At the r²SCAN ΔSCF on r²SCAN+rVV10 geometries level, a C atom (in C6H18N3Ti; bonded to 3 H and N; one of 6 alike) of reacted Ti(NMe2)4 (split into C6H18N3Ti (on N and Si) and C2H6N (on Si)) on bare β-Si3N4(0001) (coverage 0.67 per nm²) (remark: its lab check passed, but had no case like this; the surface is metastable, as it has a lower form; other products may be lower) shows an E_B(C 1s) (adsorbate-free surface E_vac = 0, calibrated to one experimental line) of 291.10 eV.